First-principles data

When the (110) surface of Y2CoZn (space group Fm-3m) (9.6 Å film) is calculated with MACE-MPA-0 (machine-learned potential), the γ_surf is 1.0 J/m^2.